Computed values

According to r2SCAN, an Au(Pd)[0] center in CrPd2Au (P4/mmm) (periodic cell with 32 atoms) has a mean radial displacement of the defect's first coordination shell (positive outward) of 0.022 Å and a largest atomic shift in the host crystal of 0.040 Å.
According to HISS, the (100) La5GaSe4 surface (I4/m) (9.6 Å thick) (remark: doubtful: it includes the strain energy of another functional's geometry) has a surface formation energy of 0.90 J m⁻².
According to optPBE-vdW, the (010) surface of RuRh2Pt6 (C2/m) (7.7 Å film) has a D(E) averaged from about 0.2 eV below to about 0.2 eV above EF of 1.623 states/eV per atom.
According to r2SCAN, Ti4Fe4Co15Au (R3m) (remark: doubtful) has a unit cell dimension a of 9.338 Å and a c-axis lattice parameter of 11.77 Å.
At the PET-OMat-S (machine-learned potential) level, Ti3CrN4 (R-3m) shows a modulus of rigidity (Hill average) of 141.6 GPa, a polycrystalline Young's modulus (Hill) of 357.2 GPa, a stiffness matrix element C11 of 445.7 GPa, a stiffness matrix element C12 of 155.0 GPa, a stiffness matrix element C13 of 163.1 GPa and a stiffness matrix element C33 of 396.5 GPa.
According to vdW-DF3-opt1, the (100) Ba4LaO5 surface (I4) (17.1 Å thick) has an electron work function of 2.51 eV.
At the HSE06 level, the (010) Na2HOBr surface (P21/m) (5.6 Å thick) shows a calculated smallest direct gap of 4.374 eV.
At the PET-OMat-S (machine-learned potential) level, CaMnFeC2 (Fdd2) shows a volume per atom of 11.4 Å³/atom.
At the PBEsol level, the (010) HfTiMo2N4 surface (C2/m) (7.2 Å thick) shows an electron work function of 3.54 eV.
According to r2SCAN, the (010) CaYCu2Ga4 surface (Amm2) (10.6 Å thick) has a D(E) averaged from about 0.2 eV below to about 0.2 eV above EF of 0.382 states/eV per atom.
According to LDA, a neutral B-on-Ga antisite in GaAlBP3 (P3m1) (54-atom cell, from the pure elements) has an E_f of 0.18 eV.
According to HSE06, the (11-20) Cd3ZnS3Te surface (R3m) (12.4 Å thick) has a calculated band gap of 2.12 eV.